First-principles data

Within HSE06 (partly with r²SCAN force constants) + T-matrix and Boltzmann transport, the O vacancy in β-Ga2O3 (fourfold-coordinated O site, +2 charge state, free-carrier scattering neglected, defect concentration 1×10²⁰ cm⁻³, T = 300 K, RTA) (remark: the same calculation in r2SCAN missed its lab check on dopants that give free carriers; the defect's scattering is probably a little low; a lower structure may have been missed; this charge state may not be the stable one) is found to have a phonon frequency (below which 50% of the heat is carried) of 2.1 THz and a phonon mean free path (below which 50% of the heat is carried) of 74 nm. Within r²SCAN+rVV10, the reaction Zn* + 2 Hacac(g) → Zn vacancy holding 2 H + Zn(acac)2(g) at a top Zn atom (originally bonded to 3 O) on bare wurtzite ZnO(10-10) (1.34 nm² cell) (remark: this method missed its lab check on which materials etch) is found to have an overall reaction energy per atom removed of -0.90 eV.